* gallium arsenide (GaAs), Ga_As-O_As associate, charge +1, C1 symmetry, local vibrational mode: the highest of 2: DFT-r2SCAN (remark: the ground state's spin is unsure; a nearby empty level may soften the modes too much; the cell may be too small) harmonic frequency ω 444 cm⁻¹, harmonic vibrational frequency (64-site supercell, single k-point) 455 cm⁻¹, harmonic LVM frequency with the defect's ¹⁶O replaced by ¹⁸O 420 cm⁻¹
* amorphous InZnO_x (In/Zn = 2/1), O atom (bonded to 2 In and 2 Zn; 1.83 Å from the defect) at interstitial H (charge +1; as a hydroxyl; nearest metals In at 2.6 Å, In at 2.6 Å, In at 2.7 Å, Zn at 2.8 Å and Zn at 2.9 Å): DFT-r2SCAN (remark: not checked against measurements; a learned potential made the glass; without the cell's charged background, about 0.2 eV higher per unit of positive charge; with the core hole its sign may differ) O 1s BE shift (initial state only) vs. mean O BE of the defect-free film 0.43 eV, O 1s BE shift (initial state only, same atom, defective minus pristine) 0.14 eV
* N replacing O near the interface between an Al2O3 overlayer and Al0.25Ga0.75N(0001), 4.7 Å into amorphous Al2O3 from interface 1 (Ga face, (0001), of Al0.25Ga0.75N), site bonded to 3 Al: HISS (remark: one site in one model; includes a wider rearrangement of the stack; the same calculation in HSE06 missed its lab check) Fermi level position above the Al0.25Ga0.75N VBM where the stable charge state changes between +2 and 0 1.44 eV
* freestanding monolayer 2H-MoSe2 with CH3 at the Se site: r2SCAN+rVV10 (remark: the same atoms are lower as another defect; a lower bound, as the guest's own compounds aren't counted; not checked against measurements) E_f (q = 0), Mo-rich, μ_C from graphite and μ_H from H2 gas 1.76 eV, E_f (q = 0), Se-rich, μ_C from graphite and μ_H from H2 gas 2.79 eV
* amorphous GaZnO_x (Ga/Zn = 1/5), O vacancy (charge 0): DFT-r2SCAN (remark: not checked against measurements; a learned potential made the glass; with the core hole its sign may differ; some sites include a lasting rearrangement of the glass) initial-state O 1s BE shift (avg. over O within 4 Å of the defect vs. same atoms without it, avg. of 28 sites) -0.01 eV, initial-state O 1s BE shift (avg. over O within 4 Å of the defect vs. same atoms without it, min. of 28 sites) -0.18 eV, initial-state O 1s core-electron binding energy shift (ΔCEBE) from the same atoms in the defect-free host, averaged over O within 4 Å of the defect, maximum of 28 sites sampled 0.14 eV, scatter (1σ) of the initial-state O 1s binding-energy shift among 28 sites, each averaged over the O within 4 Å of the defect, relative to the same atoms without it 0.09 eV
* second transition state in the aqueous cleavage of the Hf-O bond of Hf(OH)3-OY(OH)2(H2O) (a cluster model of doped or mixed HfO2) by HF with H3O⁺, 3 further explicit waters, etchant at 1 mol/L, its parts already together, a path on which the metal first binds the new group; at this point: H transfer: B3LYP-D4/C-PCM length of the Hf–O bond to the leaving group 2.317 Å, unsigned wavenumber of the imaginary mode 92 cm⁻¹
* dimerized (100) face of Si0.5Ge0.5, each dimer carrying OH on its silicon atom and H on its germanium atom, with the OH groups zigzagging from side to side along the row, O atom (bonded to Ru; one of 2 alike) of intact adsorbed RuO4, coverage = 0.82/nm2: r2SCAN ΔSCF on r2SCAN+rVV10 geometries (remark: not checked against measurements; one random arrangement of the alloy; at best metastable, as a reacted form is lower; a bond of the surface opens; less sure, as electrons probably drifted into a level that the hole pulls down) E_B(O 1s) − E_B(O 1s, O bonded to Ru in RuO4 gas) -4.38 eV, O 1s BE shift due to final-state effects, referenced to O bound to Ru in RuO4 vapor -2.74 eV
* amorphous SiO2 with 4.1 OH per nm², band of the symmetric Si-Cl stretch of Cl bonded to Si (one mode per cell) at the reacting site before the step O-SiHCl2* + H2O → O-SiHCl(OH)* + HCl (earlier: SiHCl3 binds at O-H and loses Cl as HCl), 1.5 nm² cell: rev-vdW-DF2 (remark: such values missed their lab check in r2SCAN+rVV10; one small patch, and a learned potential made the glass; less sure, as it couples to atoms that were held) harmonic frequency ω 483 cm⁻¹
* amorphous In-Ga-Zn oxide (In:Ga:Zn = 2:3:1), Ga atom (bonded to 4 O; 3.28 Å from the defect) at interstitial H (charge +1; as a hydroxyl; nearest metals In at 2.5 Å, In at 2.6 Å, In at 2.8 Å, In at 2.9 Å and Ga at 3.1 Å): LAK on r2SCAN geometries (remark: such values missed their lab check; a learned potential made the glass) C_Q(⁷¹Ga) -30.0 MHz
* aqueous cleavage of the Hf-N bond of Hf(NH2)3-NHHf(NH2)3 (a cluster model of a nitrogen-rich nitride of Hf) by OH⁻, 3 extra explicit H2O, [etchant] = 1 M, hydrolysis pathway: LC-ωPBE-D3(BJ)/SMD//B3LYP-D4 (remark: this method missed its lab check; the metal has fewer neighbors than in many solids, so may react far more easily than its film; the metal may hold too few waters; ωB97M-V's barriers on metals are below measured ones; forms with a further bridge, which can be much lower, were left out) Δ‡G at 25 °C (greatest increase from the reactants or any preceding local minimum) 55.5 kJ mol⁻¹, log10 k (Eyring, per bond, k in s⁻¹, 25 °C, 1 M etchant) 3.1
* 4H-silicon carbide (P63mc, no. 186), point defect Be_C, 4H polytype, charge -1, spin 1/2, on the quasi-cubic site of C, about Cs symmetry, nucleus: Si with 4 C at 1.86 to 1.90 Å, 4.81 Å from the atom with the most spin, mean of 2 alike: DD-PBE0 on HSE06 geometries (remark: the isotropic part lacks core polarization) Si-29 contact hyperfine constant -7.87 MHz, ²⁹Si anisotropic hyperfine parameter b (with A∥ = a + 2b) -1.04 MHz
* β-Si3N4(0001) (NH2: 6.0 nm⁻², NH: 6.0 nm⁻²), etch step (*N)2(*NH)Hf(NH2) + HCl(g) → (*N)2(*NH)HfCl + NH3(g) (HCl replacing NH2; Hf in place of the reacting Si atom; the site also has a dative bond to *NH), computational cell spanning 1.50 nm² in the surface plane: r2SCAN+rVV10 (remark: the saddle covers only a later part of the step; the saddle may be that of another motion) zero-point correction to the activation barrier (from the start of the path) -0.06 eV, change in zero-point energy from the separated reactants to the transition state 0.18 eV
* Al_6 cluster on monolayer MoTe2, best structure from the search, no reaction with the substrate: DFT-PBEsol (remark: the same calculation in r2SCAN+rVV10 missed its lab check; the program warned about an electronic state) dissociation energy for loss of one atom as an isolated adatom 1.98 eV
* reaction Al(CH3CH(CH2)CH3)3* → Al(CH3CH(CH2)CH3)2* + CH3CH(CH2)CH3* on Al/Ni-terminated NiAl(110) precovered with 1.2 iPr-amd per nm², 1.64 nm² cell, iPr-amd: N,N'-diisopropylacetamidinate: RPBE//rev-vdW-DF2 (remark: it may split as it lands; getting through the layer probably has a higher barrier; the reactant is unbound in this method, so this means little) intrinsic activation energy of the surface step, from the adsorbed reactant 1.90 eV
* gaseous GeH2(NMe2)2, name: bis(dimethylamino)germane: G0W0@ωB97X-D3(BJ)//ωB97X-D3(BJ) IE of occupied level 1, numbered from the top with degenerate levels merged 8.4 eV, IE of occupied level 2, numbered from the top with degenerate levels merged 8.6 eV, IE of occupied level 3, numbered from the top with degenerate levels merged 11.6 eV, IE of occupied level 4, numbered from the top with degenerate levels merged 12.1 eV, IE of occupied level 5, numbered from the top with degenerate levels merged 12.1 eV, IE of occupied level 6, numbered from the top with degenerate levels merged 13.0 eV
* α-In2Se3-type In2S3 bilayer with AcBbA BcCaB stacking and the fourfold-coordinated cations of both layers next to the interface, out-of-plane pressure of 8 GPa, stacking labeled bottom to top, anions in uppercase: DFT (LDA) (remark: not checked against measurements; a layer's own planes slip at some shifts, so it may keep its form only by symmetry) vertical separation between the closest atomic planes of neighboring layers 2.254 Å, change in electrostatic potential from the bottom vacuum to the top vacuum 32.2 mV, interlayer C-mode frequency (rigid-layer approximation) 35.0 cm⁻¹, out-of-plane rigid-layer mode frequency 57.3 cm⁻¹, V_top − V_bottom (mean electrostatic potential at each layer's atoms) 41.2 mV